InGaZnO₄ (amorphous), O atom (bonded to 1 In, 1 Ga and 1 Zn; 2.82 Å from the defect) at interstitial H (charge +1; as a hydroxyl; nearest metals In at 2.5 Å, In at 2.7 Å, In at 2.7 Å, Ga at 2.7 Å and Ga at 2.8 Å) by r2SCAN meta-GGA (remark: not checked against measurements; a learned potential made the glass; without the cell's charged background, about 0.2 eV higher per unit of positive charge; with the core hole its sign may differ) → initial-state ΔBE(O 1s) vs. the O mean in the defect-free film -0.32 eV, defect-induced initial-state shift in the O 1s binding energy of the same atom 0.07 eV
amorphous In-Zn-O with In:Zn = 1:3, O atom (of a hydroxyl; neighbours Zn at 2.05 Å (which has 4 O), Zn at 2.06 Å (4 O), Zn at 2.08 Å (5 O); H at 0.985 Å; 0.98 Å from the defect) at interstitial H (charge +1; as a hydroxyl; nearest metals Zn at 2.5 Å, Zn at 2.5 Å, Zn at 2.6 Å, Zn at 2.6 Å and Zn at 2.6 Å) by r2SCAN meta-GGA (remark: such values missed their lab check; a learned potential made the glass; includes a lasting rearrangement of the glass) → C_Q(¹⁷O) -4.62 MHz, electric field gradient asymmetry parameter 0.87